compound	symmetry	system	method	remark	result
α-quartz silica	P3_221	substitutional Ag impurity at the Si site (AgSi)	r²SCAN with HSE06 band edges	less sure for a partly filled d or f shell; an unsure finite-size correction; the carriers may be the host's own; a charge may not be stable; the host's gap may be too narrow	(2+/3+) charge transition level above the VBM 0.53 eV; (2+/3+) charge transition level below the CBM 7.27 eV
CCHCHCHC* dissociation into CHCHC* and CHC* on O-precovered Rh(211) (5.6 O/nm²)	-	1.07 nm² surface supercell	r²SCAN+rVV10//rev-vdW-DF2	not checked against measurements; the layer rearranges into a higher form than its reference, and a lower one may exist; the search may have missed a lower arrangement of the layer; the slab's lower magnetic state isn't used	reaction energy with each species adsorbed separately 0.75 eV
diamond cubic silicon	Fd-3m	pair made of substitutional Au and Fe at an interstitial site (Au_Si–Fe_i), charge -1, spin 2, about Cs symmetry, nucleus: Si with 4 Si at 2.33 to 2.36 Å, 4.74 Å from the atom with the most spin, mean of 2 alike	HSE06 hybrid DFT	the ground state is unsure; the isotropic part lacks core polarization	weakest principal silicon-29 hyperfine coupling -8.50 MHz; ²⁹Si hyperfine parameter A2 (principal values ordered by magnitude) -8.71 MHz; silicon-29 hyperfine interaction along the principal axis of strongest coupling -13.3 MHz
amorphous HfO2 slab, bare before 10.0 HCl per nm² were added	-	recoil ejection of HCl from the surface, 0 K, 1.19 nm² cell, kick of HCl as one unit along the outward surface normal, not covalently bound, Cl 1.31 Å beneath the topmost atom	r²SCAN molecular dynamics	not checked against measurements; a learned potential made the glass	estimated outward kinetic energy of the ejected HCl after a recoil of 0.4378 eV 0.06 eV; estimated outward kinetic energy of the ejected HCl after a recoil of 0.5059 eV 0.14 eV; estimated outward kinetic energy of the ejected HCl after a recoil of 0.8432 eV 0.48 eV
monoclinic zirconium dioxide	-	substitutional Ir impurity at the Zr site (IrZr), charge +1, spin 1, about C1 symmetry, nucleus: Zr with 7 O at 2.02 to 2.37 Å, 3.43 Å from the atom with the most spin	HSE06 hybrid DFT	not checked against measurements; the ground state is unsure	quadrupole interaction constant eQV_zz/h for zirconium-91 -32.5 MHz; asymmetry parameter η 0.75
step from cyclo[CCH2CH2CCHCH2CHCH]* and O* (initial state) to cyclo[CCCH2CH2CCHCH2CH]* and OH* (final state) on the Ir(100) facet	-	-	harmonic transition-state theory on rev-vdW-DF2	this method missed its lab check on barriers	log10 of the forward rate coefficient in s⁻¹ per surface site at 200 °C, for unit coverages of the reactants 4.1; log10 of the forward rate coefficient in s⁻¹ per surface site at 300 °C, for unit coverages of the reactants 5.8; log10 of the forward rate coefficient in s⁻¹ per surface site at 400 °C, for unit coverages of the reactants 6.9; log10 kb (s⁻¹ per site, unit coverages) at 300 °C 1.8